Calculated properties

| Formula | Space group | Case | Functional | Remark | Result |
|---|---|---|---|---|---|
| Co6Pd | R-3m | - | PBEsol | - | lattice constant a 2.516 Å; lattice constant c 42.69 Å; density 9.792 g/cm³; mean distance to the nearest neighbour 2.437 Å; shortest distance between two atoms 2.417 Å |
| PbSnSSe | Pm | sheet, 2 layers | rVV10 | - | cleavage energy 0.64 J/m2 |
| SrMnTeO6(11-20) | No. 149 | 10.2 Å film | r²SCAN | - | surface energy 1.32 J/m2 |
| ZrTa2SiC4 | No. 156 | - | optB88-vdW | - | density of states within about 0.4 eV of the Fermi level 0.447 states/eV per atom |
| BaScSi(1 0 0) | No. 129 | 11.9 Å film | r²SCAN | - | work function 2.84 eV |
| Hf3VS8 | P2/m | neutral S vacancy (site 3 of 4), 24-atom cell | HSE06+D3(BJ) | - | density of states within about 0.4 eV of the Fermi level 0.198 states/eV per atom; spin polarisation near the Fermi level 48.06 %; net spin moment of the cell 3.969 μB; largest spin moment on one atom 1.531 μB |
| CaSnGeP2 | No. 160 | - | optB88-vdW | doubtful: it includes the strain energy of another functional's geometry | energy of mixing from CaGe2P2 and CaSn2P2 in the R-3m structure 2.814 meV/atom |
| Ca4GeS5 | - | slab model of the (100) surface, about 9 Å thick (on the ordered crystal's own axes) | HSEsol | - | calculated smallest direct gap 3.136 eV |
| ordered PtS0.25SeTe0.75 | No. 8 | neutral S antisite on the Pt site (S_Pt) (next to 5 Se and 1 Te), 24-atom cell | r²SCAN | - | density of states within about 0.4 eV of the Fermi level 0.257 states/eV per atom |
| Np4AsP3 | Im-3m | - | OFR2 | doubtful: it includes the strain energy of another functional's geometry | formation energy -0.59 eV/atom |
| AuSn5Sb4 | I4/mmm | (100) surface, 8.5 Å film | r²SCAN | - | mean distance to the nearest neighbour 2.881 Å; distance between the film's outermost nuclei 7.439 Å; shortest distance between two atoms 2.762 Å |
| ordered W0.2Mo0.8S2 | No. 8 | two-dimensional crystal, 1 layer | BEEF-vdW | - | electron affinity 4.52 eV |